Calculated properties

corundum (Al2O3), complex formed by a hydrogen interstitial defect and the aluminum vacancy, charge 0, spin 1, about C1 symmetry, nucleus: Al with 6 O at 1.82 to 1.99 Å, 4.91 Å from the atom with the most spin by DD-PBE0 on HSE06 geometries (remark: the ground state is unsure) -> quadrupole coupling eQVzz/h of ²⁷Al 3.28 MHz, net spin on the atom (in its Voronoi cell) -0.007 electrons
polar orthorhombic (Pca21) HfO2 with Al on 6.25% of the cation sites and compensating vacancies on 1.56% of the O sites, with the dopants filling adjacent cation planes in turn, normal to the polar phase's b axis, stress-free, Hf30Al2O63 cell, uniform polarization reversal with the polar and spacer layers swapping roles by GGA-PBEsol (remark: not checked against measurements; another path to the same state is lower) -> switching barrier 62.4 meV per formula unit
SiH2I adsorbed on Si-terminated PtSi(011) (axes b < a < c) precovered with 6.3 Cl per nm², surface cell area 1.58 nm² by rev-vdW-DF2 (remark: this method missed its lab check on clean surfaces) -> formation energy (against SiH4(g), HI(g) and H2(g)) -0.87 eV, change in adsorption energy from the clean surface (positive if weaker) 0.92 eV
reaction SiBr3I* → SiBr2I* + Br* on Si-terminated ZrSi2(021) (axes c < a < b) by harmonic transition-state theory on RPBE//rev-vdW-DF2 (remark: the path may rise further; only an estimate, as no saddle converged) -> log10 of the backward rate constant in s⁻¹ (300 °C, per site at unit coverages) 1.8, log10 of the reaction probability per collision from the gas (300 °C) -7.3